Simulation summary

HSE06+D3 gives a two-dimensional (2D) nanosheet of monoclinic Ge1 S2 Se4 Sn2 [C2/m] (1 layer) a cleavage energy E_cl of 0.22 J/m^2.
rVV10 gives a two-dimensional (2D) nanosheet of trigonal Ge1 In1 S3 [P-31m] (1 layer) a cleavage energy E_cl of 0.33 J/m^2.